First-principles data

When H3PO4-facilitated water attack on cluster-modeled SiO2 (Si(OH)3-OSi(OH)2F) with Si-O bond rupture in an aqueous medium (3 further explicit waters, etchant at 1 mol/L, associative path) is calculated with ωB97M-V/C-PCM//B3LYP-D4 (remark: this method missed its lab check), the Gibbs energy barrier at 25 °C (largest rise from the reactants or any minimum reached first) is 65.4 kJ/mol and the log10 of the Eyring rate per bond in s⁻¹ (25 °C, 1 mol/L of etchant) is 1.3.
We ran r²SCAN on a Zn atom (with a share of the trapped electrons; neighbours O at 1.96, 2.02 and 2.06 Å; nearest metal Zn at 2.46 Å; 1.78 Å from the defect) at an O vacancy holding one H (charge -1; as H on metal; the missing O was bonded to 5 Zn; nearest metals Zn at 1.8 Å, Zn at 1.9 Å, Zn at 2.1 Å, Zn at 2.2 Å and Zn at 2.3 Å) in amorphous In-Zn mixed oxide with a molar In-to-Zn ratio of 1:2 (remark: such values missed their lab check; a learned potential made the glass; it may ionize in a larger cell; metals trap two of the electrons, and in HSE06 such forms are almost never as stable as charge +1) and found that its quadrupole coupling C_Q of ⁶⁷Zn is -15.4 MHz and its field-gradient asymmetry η is 0.33.
When a surface O atom (bonded to Ti, and to Ti of the adsorbate; 0.3 Å above the adsorbate-free surface's top heavy atom) beside the adsorbed product of the step O-H* + Ti(OEt)4 → O-Ti(OEt)3* + EtOH on surface-hydroxylated anatase TiO2(001) (4.7 OH_t/nm²) (coverage 0.78 per nm²) is calculated with HSE06 ΔSCF on r²SCAN+rVV10 geometries (remark: its lab check passed, but had no case like this; the real surface's full reconstruction is left out; the product may have lower forms), the core-level O 1s binding energy (from the vacuum level of the adsorbate-free surface, calibrated to one measured line) is 535.43 eV and the core-level O 1s binding-energy shift (relative to the substrate's own line) is -0.33 eV.
When SiH3Cl* → SiH3* + Cl* on Ni/Si-terminated NiSi(111) with 1.9 (EtCp) per nm² already adsorbed (1.54 nm² cell) is calculated with harmonic transition-state theory on RPBE//rev-vdW-DF2 (remark: an adsorbed state may be short-lived; the reactant is unbound in this method, so this means little), the log10 of the forward rate constant in s⁻¹ (200 °C) is 10.5, the log10 of the forward rate constant in s⁻¹ (300 °C) is 10.8 and the log10 of the forward rate constant in s⁻¹ (400 °C) is 11.0.